Relaxed structures from a DFT study of As on Al's site at the As core of the 30° Shockley partial in AlAs (F-43m)

They can include metastable forms and reference structures, such as a clean host or a free molecule. Learned potentials proposed many of the starting structures, and made any amorphous part.

The defect in the dipole's cell (Al287As289), relaxed in r2SCAN:
576
Lattice="21.4726 -19.6914 0.9582 20.3661 19.6914 -0.876 0 0 16.0645" pbc="T T T"
As 12.51 9.416 -0.377
Al 14.846 10.229 -0.253
Al 28.731 10.255 -0.291
As 17.211 6.136 -0.205
As 24.178 6.127 -0.172
Al 19.536 6.948 -0.171
Al 26.488 6.942 -0.227
As 19.504 9.406 -0.183
As 26.441 9.394 -0.224
Al 21.824 10.221 -0.176
As 14.87 12.692 -0.226
Al 24.128 13.494 -0.163
Al 24.256 3.673 -0.118
As 21.815 12.68 -0.138
Al 17.201 13.51 -0.149
As 17.271 15.97 -0.06
As 24.16 15.954 -0.091
Al 15.236 0.404 0.031
Al 22.073 0.4 0.026
Al 19.603 16.805 -0.036
As 12.991 -0.493 0.118
Al 26.913 -2.857 0.222
Al 13.044 -2.966 0.265
As 29.344 -6.952 0.381
As 10.72 -6.412 0.431
As 31.693 -3.595 0.37
Al 31.671 -6.08 0.474
As 10.779 -3.937 0.478
As 8.171 -7.014 0.69
Al 6.089 -2.903 0.724
Al 34.046 -2.816 0.828
As 6.15 -0.431 0.855
Al 3.91 0.443 0.962
As 41.279 -0.423 1.068
Al 38.979 0.412 1.131
As 34.211 -0.371 1.226
As 4.238 2.886 1.207
Al 6.6 3.676 1.272
As 6.657 6.139 1.371
Al 34.545 3.758 1.473
As 34.586 6.209 1.505
As 32.237 3.031 1.635
Al 9 6.932 1.552
Al 11.345 10.266 1.608
As 11.436 2.797 1.662
As 13.701 6.13 1.707
Al 29.954 7.024 1.66
As 29.932 9.475 1.682
As 9.602 -0.668 1.756
Al 13.758 3.67 1.782
Al 27.726 3.689 1.83
As 20.7 6.13 1.845
As 27.663 6.151 1.774
Al 16.033 6.95 1.79
Al 23.017 6.943 1.836
As 16.015 9.41 1.768
As 22.975 9.399 1.831
Al 18.342 10.226 1.824
Al 25.287 10.215 1.796
As 30.083 -0.424 1.919
As 18.456 2.86 1.89
As 25.423 2.862 1.894
Al 20.775 3.675 1.903
As 18.351 12.687 1.861
As 25.209 12.668 1.865
Al 20.672 13.508 1.882
Al 23.051 16.802 1.946
As 23.26 -0.419 2.036
Al 11.784 0.378 2.046
Al 18.612 0.409 2.049
Al 25.566 0.406 2.003
As 20.732 15.968 1.966
As 16.308 -0.414 2.096
As 18.761 -16.816 2.206
Al 21.075 -15.986 2.168
As 21.146 -13.526 2.243
Al 21.152 -6.147 2.244
As 21.088 -3.69 2.176
Al 16.453 -2.868 2.202
Al 23.404 -2.873 2.18
Al 16.53 -12.687 2.302
Al 23.468 -12.707 2.252
As 16.537 -10.231 2.322
As 23.496 -10.246 2.277
Al 18.852 -9.42 2.278
Al 25.822 -9.431 2.322
As 18.838 -6.963 2.259
As 25.818 -6.97 2.293
Al 14.216 -6.149 2.331
As 14.152 -3.7 2.309
As 28.102 -3.687 2.27
Al 30.423 -2.826 2.307
Al 32.214 0.677 2.302
Al 28.144 -6.145 2.365
Al 9.54 -3.071 2.417
As 30.496 -10.281 2.466
Al 11.89 -9.438 2.46
As 32.838 -6.946 2.513
As 11.924 -6.976 2.588
Al 7.123 -6.196 2.698
Al 35.18 -6.157 2.729
As 7.218 -3.753 2.696
Al 7.506 0.396 2.742
As 35.238 -3.696 2.817
Al 37.591 -2.884 2.913
As 2.842 -0.424 2.979
Al 0.55 0.419 3.035
As 37.818 -0.429 3.116
Al 35.517 0.377 3.215
As 7.822 2.81 3.265
As 35.665 2.861 3.441
Al 33.432 7.002 3.535
Al 10.189 3.584 3.603
As 10.181 6.069 3.588
As 12.51 9.414 3.64
Al 31.144 3.832 3.676
As 31.101 6.267 3.664
Al 12.509 6.938 3.692
Al 28.77 10.253 3.712
As 14.942 2.853 3.83
As 28.889 2.864 3.826
As 17.206 6.13 3.813
As 24.189 6.137 3.841
Al 19.532 6.946 3.847
Al 26.5 6.961 3.786
As 19.503 9.404 3.835
As 26.464 9.418 3.788
Al 14.843 10.234 3.765
Al 21.823 10.223 3.845
As 14.861 12.699 3.793
As 21.948 2.858 3.919
Al 17.274 3.673 3.881
Al 24.257 3.679 3.895
As 21.802 12.684 3.893
Al 17.193 13.511 3.872
Al 24.106 13.51 3.882
As 24.199 15.975 3.932
As 26.692 -0.419 4.045
Al 22.097 0.404 4.033
Al 28.996 0.386 3.965
As 17.253 15.971 3.965
Al 19.583 16.804 3.986
As 19.798 -0.419 4.05
Al 15.085 0.406 4.073
As 22.223 -16.811 4.17
Al 17.601 -15.993 4.228
Al 24.553 -15.982 4.18
As 17.615 -3.697 4.207
As 24.581 -3.696 4.21
Al 19.921 -2.874 4.175
Al 26.902 -2.866 4.245
As 12.747 -0.431 4.188
As 17.671 -13.528 4.294
As 24.629 -13.523 4.262
Al 19.986 -12.706 4.258
Al 26.963 -12.711 4.326
As 20.007 -10.245 4.283
As 26.999 -10.245 4.342
Al 15.381 -9.429 4.342
Al 22.327 -9.427 4.281
As 15.369 -6.976 4.327
As 22.316 -6.967 4.26
Al 17.678 -6.154 4.269
Al 24.639 -6.153 4.287
Al 12.958 -2.883 4.3
As 13.07 -10.244 4.434
Al 29.333 -9.424 4.449
As 29.349 -6.947 4.396
As 31.707 -3.586 4.381
Al 10.657 -6.127 4.519
Al 31.676 -6.075 4.487
As 10.641 -3.648 4.517
As 8.368 -6.985 4.637
Al 6.152 -2.89 4.748
Al 34.084 -2.847 4.83
As 6.43 -0.429 4.827
Al 4.089 0.415 4.949
Al 32.284 0.675 4.891
As 41.213 -0.423 5.098
Al 38.917 0.414 5.166
As 4.266 2.872 5.214
As 34.422 -0.439 5.259
Al 6.615 3.672 5.27
As 6.664 6.137 5.374
Al 34.569 3.758 5.474
As 34.595 6.206 5.524
Al 9.004 6.933 5.56
Al 11.345 10.268 5.623
As 11.396 2.787 5.705
As 32.28 3.006 5.656
As 13.692 6.119 5.728
Al 29.948 7.021 5.691
As 29.932 9.465 5.704
Al 13.739 3.654 5.808
Al 27.715 3.69 5.819
As 27.657 6.151 5.787
Al 16.027 6.944 5.806
As 16.012 9.406 5.782
As 22.985 9.403 5.845
Al 18.34 10.223 5.84
Al 25.299 10.215 5.809
As 18.463 2.86 5.903
As 25.413 2.861 5.907
Al 20.781 3.676 5.918
As 20.706 6.132 5.859
Al 23.024 6.946 5.85
As 18.346 12.684 5.879
As 25.276 12.67 5.855
Al 20.664 13.509 5.906
As 16.328 -0.424 6.049
As 30.28 -0.359 5.962
Al 18.625 0.407 6.034
Al 25.532 0.404 6.034
As 20.734 15.971 5.975
Al 23.051 16.812 5.952
As 23.235 -0.423 6.064
As 18.746 -16.816 6.223
Al 21.064 -15.985 6.185
As 21.083 -3.692 6.197
Al 16.443 -2.879 6.202
Al 23.399 -2.876 6.199
As 21.143 -13.525 6.258
Al 16.536 -12.687 6.318
Al 23.464 -12.7 6.268
As 16.538 -10.232 6.343
As 23.498 -10.24 6.292
Al 18.852 -9.421 6.296
Al 25.826 -9.424 6.339
As 18.835 -6.964 6.279
As 25.83 -6.961 6.306
Al 14.186 -6.176 6.33
Al 21.15 -6.149 6.262
As 14.143 -3.718 6.278
As 28.128 -3.666 6.282
Al 30.454 -2.79 6.319
Al 11.655 0.389 6.27
Al 11.891 -9.457 6.445
As 11.88 -7.011 6.435
Al 28.158 -6.13 6.379
As 30.497 -10.28 6.479
As 32.834 -6.944 6.53
Al 9.523 -3.004 6.646
Al 7.217 -6.217 6.672
As 7.221 -3.769 6.739
Al 35.174 -6.154 6.756
As 35.224 -3.693 6.859
Al 37.575 -2.876 6.942
As 2.867 -0.412 6.927
Al 0.569 0.422 7.005
Al 7.362 0.444 6.967
As 37.768 -0.418 7.176
As 9.536 -0.599 7.259
Al 35.467 0.436 7.304
As 7.779 2.862 7.305
As 35.665 2.894 7.47
Al 10.165 3.61 7.635
As 10.172 6.088 7.608
Al 33.429 7.003 7.55
Al 31.122 3.767 7.669
As 31.112 6.218 7.672
Al 12.505 6.944 7.709
As 12.509 9.419 7.655
Al 28.767 10.239 7.73
As 14.966 2.858 7.842
As 28.855 2.889 7.832
As 17.215 6.141 7.827
Al 26.498 6.949 7.806
As 26.462 9.406 7.806
Al 14.845 10.231 7.78
As 14.865 12.694 7.808
Al 29.032 0.439 7.915
As 21.947 2.857 7.938
Al 17.287 3.687 7.892
Al 24.259 3.677 7.914
As 24.185 6.133 7.86
Al 19.54 6.952 7.861
As 19.509 9.409 7.85
Al 21.83 10.224 7.858
As 21.826 12.683 7.899
Al 17.194 13.512 7.887
Al 24.14 13.499 7.876
As 24.163 15.959 7.944
As 26.731 -0.409 8.032
As 17.268 15.971 7.974
Al 19.599 16.809 7.999
As 19.762 -0.416 8.074
Al 15.24 0.415 8.066
Al 22.072 0.401 8.058
As 22.228 -16.809 8.178
Al 24.559 -15.983 8.184
As 17.597 -3.691 8.222
As 24.592 -3.689 8.223
Al 19.908 -2.871 8.191
As 12.994 -0.464 8.153
Al 17.608 -15.988 8.252
As 17.676 -13.526 8.312
As 24.631 -13.524 8.271
Al 19.989 -12.705 8.275
Al 26.967 -12.719 8.337
As 20.014 -10.245 8.297
Al 22.333 -9.426 8.297
As 15.347 -6.968 8.338
As 22.332 -6.966 8.269
Al 17.662 -6.15 8.28
Al 24.65 -6.148 8.298
Al 13.015 -2.928 8.306
Al 26.914 -2.858 8.253
As 26.999 -10.251 8.357
As 13.054 -10.233 8.449
Al 15.369 -9.426 8.358
As 29.344 -6.952 8.413
As 31.692 -3.595 8.403
Al 29.332 -9.428 8.464
Al 10.739 -6.312 8.48
Al 31.671 -6.079 8.506
As 10.777 -3.898 8.501
As 8.395 -7.01 8.648
Al 6.094 -2.899 8.758
Al 34.045 -2.814 8.861
As 6.147 -0.426 8.89
Al 3.908 0.447 8.996
As 41.277 -0.42 9.101
Al 38.977 0.413 9.164
As 4.235 2.889 9.24
As 34.211 -0.37 9.259
Al 6.594 3.689 9.306
As 6.654 6.148 9.405
Al 34.547 3.748 9.505
As 34.591 6.196 9.536
Al 9 6.935 9.585
Al 11.344 10.267 9.641
As 11.44 2.818 9.695
As 32.237 3.031 9.671
As 13.704 6.138 9.739
Al 29.956 7.016 9.696
As 29.939 9.462 9.72
As 9.597 -0.612 9.79
Al 13.764 3.68 9.814
As 27.664 6.149 9.807
Al 16.036 6.955 9.822
As 16.017 9.414 9.8
Al 25.307 10.22 9.825
As 18.459 2.862 9.922
As 25.423 2.863 9.927
Al 20.778 3.678 9.935
Al 27.726 3.688 9.862
As 20.707 6.135 9.877
Al 23.025 6.95 9.869
As 22.991 9.407 9.861
Al 18.344 10.229 9.855
As 18.351 12.689 9.892
As 25.298 12.677 9.863
Al 20.671 13.51 9.911
As 30.083 -0.424 9.953
Al 25.567 0.406 10.035
As 20.732 15.971 9.998
Al 23.051 16.806 9.977
As 16.31 -0.416 10.127
As 23.261 -0.418 10.067
Al 11.789 0.403 10.081
Al 18.613 0.41 10.082
As 18.759 -16.815 10.24
Al 21.074 -15.985 10.201
As 21.091 -3.689 10.204
Al 16.447 -2.873 10.233
Al 23.407 -2.872 10.21
As 21.146 -13.525 10.276
Al 16.533 -12.692 10.331
Al 23.468 -12.707 10.285
As 16.543 -10.238 10.348
As 23.496 -10.246 10.31
Al 18.856 -9.423 10.306
As 18.86 -6.966 10.268
As 25.819 -6.97 10.325
Al 21.167 -6.146 10.265
As 14.148 -3.71 10.328
As 28.102 -3.687 10.302
Al 30.423 -2.826 10.339
Al 32.213 0.678 10.337
Al 25.823 -9.431 10.355
Al 14.195 -6.171 10.361
Al 28.145 -6.145 10.397
Al 9.561 -3.013 10.426
As 30.495 -10.278 10.499
Al 11.899 -9.454 10.487
As 11.891 -7.008 10.487
As 32.836 -6.945 10.547
Al 7.244 -6.206 10.677
As 7.253 -3.754 10.711
Al 35.177 -6.156 10.764
Al 7.5 0.416 10.774
As 35.237 -3.694 10.85
Al 37.589 -2.882 10.947
As 2.84 -0.421 11.013
As 37.817 -0.428 11.15
Al 0.548 0.422 11.07
Al 35.516 0.378 11.25
As 7.818 2.825 11.298
As 35.665 2.861 11.478
Al 10.188 3.588 11.638
As 10.181 6.072 11.622
Al 33.439 6.994 11.563
Al 31.143 3.838 11.713
As 31.102 6.274 11.705
Al 12.509 6.939 11.726
As 12.51 9.415 11.673
Al 28.784 10.261 11.747
As 17.209 6.133 11.844
Al 26.506 6.966 11.82
As 26.475 9.423 11.822
Al 14.843 10.235 11.797
As 14.862 12.7 11.825
As 14.944 2.856 11.861
As 28.89 2.867 11.859
Al 17.277 3.676 11.912
Al 24.26 3.683 11.927
As 24.194 6.141 11.874
Al 19.535 6.948 11.878
As 19.508 9.407 11.864
Al 21.829 10.226 11.871
As 21.825 12.687 11.904
Al 17.194 13.512 11.903
Al 24.138 13.508 11.873
Al 28.996 0.388 11.997
As 21.952 2.862 11.952
As 17.253 15.972 11.997
As 24.21 15.974 11.953
Al 19.583 16.805 12.017
As 19.803 -0.414 12.082
As 26.693 -0.417 12.078
Al 15.09 0.409 12.102
Al 22.101 0.408 12.064
As 22.222 -16.809 12.204
Al 24.552 -15.981 12.214
As 17.626 -3.693 12.233
As 24.582 -3.694 12.242
Al 19.929 -2.868 12.204
As 12.754 -0.431 12.214
Al 17.601 -15.992 12.262
As 17.671 -13.527 12.329
As 24.629 -13.522 12.297
Al 19.985 -12.705 12.291
As 20.007 -10.243 12.316
Al 22.327 -9.425 12.314
As 15.434 -6.979 12.312
As 22.318 -6.966 12.291
Al 24.64 -6.152 12.319
Al 17.721 -6.15 12.274
Al 12.969 -2.884 12.321
Al 26.903 -2.865 12.278
Al 26.962 -12.709 12.363
As 26.998 -10.244 12.377
Al 15.391 -9.43 12.367
As 29.347 -6.947 12.43
As 31.706 -3.586 12.415
As 13.085 -10.26 12.455
Al 29.332 -9.423 12.483
Al 10.717 -6.145 12.474
Al 31.674 -6.075 12.521
As 10.655 -3.659 12.52
As 8.411 -6.977 12.677
Al 6.166 -2.898 12.76
Al 34.083 -2.846 12.864
As 6.435 -0.435 12.853
Al 32.284 0.676 12.926
Al 4.093 0.413 12.982
As 41.212 -0.422 13.131
Al 38.916 0.415 13.2
As 4.267 2.87 13.247
As 34.421 -0.438 13.294
Al 6.616 3.67 13.307
As 6.665 6.135 13.41
Al 34.569 3.763 13.511
As 34.594 6.213 13.562
Al 9.004 6.933 13.595
As 11.393 2.774 13.737
As 32.281 3.009 13.69
Al 29.954 7.056 13.729
Al 11.345 10.268 13.656
Al 13.737 3.647 13.84
As 13.69 6.114 13.76
As 27.666 6.164 13.821
Al 16.026 6.942 13.837
As 16.012 9.404 13.813
As 29.948 9.511 13.754
Al 25.295 10.212 13.838
As 18.465 2.864 13.935
As 25.418 2.867 13.94
Al 20.782 3.678 13.95
Al 27.72 3.7 13.851
As 20.705 6.133 13.891
Al 23.023 6.945 13.882
As 22.981 9.401 13.875
Al 18.341 10.223 13.869
As 18.355 12.683 13.904
As 25.256 12.665 13.868
Al 20.676 13.508 13.923
As 30.279 -0.358 13.995
As 20.739 15.969 14.002
Al 23.058 16.807 13.976
As 16.336 -0.415 14.079
As 23.238 -0.42 14.096
Al 18.632 0.413 14.065
Al 25.535 0.409 14.066
Al 21.063 -15.984 14.219
As 21.086 -3.69 14.229
Al 16.464 -2.867 14.229
Al 23.401 -2.873 14.231
As 18.745 -16.814 14.257
As 21.141 -13.523 14.292
Al 23.463 -12.698 14.302
As 23.496 -10.238 14.326
Al 18.853 -9.417 14.329
As 12.06 -6.999 14.285
As 18.84 -6.96 14.31
As 25.826 -6.96 14.342
Al 14.3 -6.159 14.308
Al 21.153 -6.147 14.295
As 14.172 -3.71 14.294
As 28.127 -3.665 14.315
Al 11.657 0.37 14.299
Al 16.535 -12.683 14.352
As 16.539 -10.227 14.378
Al 25.825 -9.423 14.374
Al 28.155 -6.13 14.413
Al 30.453 -2.789 14.352
As 30.497 -10.28 14.513
Al 11.922 -9.424 14.452
As 32.835 -6.944 14.563
Al 9.526 -3.062 14.648
Al 7.191 -6.218 14.694
Al 35.175 -6.155 14.789
As 7.214 -3.775 14.765
As 35.224 -3.693 14.892
Al 37.575 -2.876 14.974
As 2.87 -0.417 14.957
Al 0.571 0.42 15.037
Al 7.376 0.418 14.996
As 37.767 -0.417 15.208
As 9.547 -0.653 15.285
Al 35.467 0.439 15.337
As 7.786 2.842 15.335
As 35.665 2.897 15.505
As 10.173 6.081 15.64
Al 33.426 7.026 15.584
Al 10.167 3.601 15.668
Al 31.123 3.775 15.7
As 31.113 6.23 15.704
Al 12.505 6.94 15.741
Al 29.032 0.442 15.947
As 14.96 2.847 15.874
As 28.857 2.894 15.864
Al 17.282 3.681 15.924
As 21.945 2.855 15.971
As 19.764 -0.415 16.107
As 26.732 -0.407 16.064
As 22.23 -16.811 16.21
Al 24.56 -15.985 16.217
Al 19.912 -2.869 16.224
Al 17.608 -15.985 16.286
As 17.674 -13.522 16.347
As 24.631 -13.525 16.303
Al 19.988 -12.702 16.309
As 20.011 -10.241 16.333
Al 22.33 -9.423 16.332
As 22.323 -6.964 16.309
Al 17.673 -6.147 16.318
Al 24.644 -6.147 16.335
As 17.602 -3.688 16.256
As 24.591 -3.688 16.256
Al 26.967 -12.721 16.371
As 26.999 -10.253 16.39
Al 15.373 -9.415 16.392
As 15.36 -6.957 16.372
As 13.049 -10.203 16.482
Al 29.331 -9.429 16.497
